Simulation summary

* TlInV2O6 in R-3, No. 148, R-3 order with 100% unlike pairs: DFT-PBEsol mass density 3.634 g/cc, average nearest-neighbour interatomic distance 1.771 Å, lattice parameter c 47.56 Å
* cubic perovskite RbMnF3, -3% biaxial strain in the (001) plane: DFT-PBEsol mass density 4.508 g/cc, average nearest-neighbour interatomic distance 2.242 Å, smallest first-neighbour distance of manganese 2.049 Å, first-shell Mn bond distance (max.) 2.166 Å, lattice strain perpendicular to the (001) planes 2.528 % [lab value: unstrained RbMnF3 (perovskite, Pm-3m): density = 4.32 g/cm³]
* PbSn3Ge4 in Amm2: DFT-PBE mass density 5.780 g/cc, average nearest-neighbour interatomic distance 2.698 Å, cell length a 4.427 Å, lattice parameter b 8.843 Å, lattice parameter c 12.53 Å, mean bond length between the Sn site and its 4 nearest neighbours 2.699 Å
* Mg2GeSiO6 in R3, No. 146: DFT-PBEsol mass density 4.381 g/cc, average nearest-neighbour interatomic distance 1.853 Å, cell length a 4.860 Å, lattice parameter c 13.64 Å, mean bond length between the Mg site and its 3 nearest neighbours 2.010 Å
* ZrTa in Cmmm, No. 65: DFT-PBEsol mass density 11.63 g/cc, average nearest-neighbour interatomic distance 2.911 Å, cell length a 3.340 Å, lattice parameter b 4.770 Å, lattice parameter c 4.880 Å, minimum distance from Ta to any other atom 2.911 Å
* TiSb in Fm-3m: DFT-r2SCAN mass density 6.452 g/cc, average nearest-neighbour interatomic distance 2.795 Å, cell length a 5.589 Å, minimum distance from Ti to any other atom 2.795 Å
* Nb3Si4As2 in C222: DFT-PBEsol mass density 6.693 g/cc, average nearest-neighbour interatomic distance 2.567 Å, cell length a 4.815 Å, lattice parameter b 8.340 Å, lattice parameter c 6.683 Å, mean bond length between the Nb site and its 10 nearest neighbours 2.721 Å
* InGaAlN3 in P3m1, No. 156: DFT-PBE mass density 5.498 g/cc, average nearest-neighbour interatomic distance 1.967 Å, cell length a 3.292 Å, lattice parameter c 8.160 Å, mean bond length between the N site and its 4 nearest neighbours 2.027 Å
* SrCaHf2O6 in Pmm2, No. 25: DFT-PBEsol mass density 7.048 g/cc, average nearest-neighbour interatomic distance 2.112 Å, cell length a 4.071 Å, lattice parameter b 5.743 Å, lattice parameter c 5.852 Å, mean bond length between the Sr site and its 12 nearest neighbours 2.903 Å
* InCuPtSn in F-43m: DFT-PBE mass density 10.68 g/cc, average nearest-neighbour interatomic distance 2.918 Å, cell length a 6.740 Å, mean bond length between the In site and its 8 nearest neighbours 2.918 Å
* HfZrSn2O8 in Pm, No. 6: DFT-PBEsol mass density 4.701 g/cc, average nearest-neighbour interatomic distance 1.982 Å, cell length a 5.981 Å, lattice parameter b 3.939 Å, lattice parameter c 9.524 Å, cell angle beta (conventional cell) 90.00 °
* TlGaSSe in P-6m2, No. 187: rVV10 mass density 5.886 g/cc, average nearest-neighbour interatomic distance 2.590 Å, cell length a 3.924 Å, lattice parameter c 16.30 Å, mean bond length between the Tl site and its 4 nearest neighbours 2.763 Å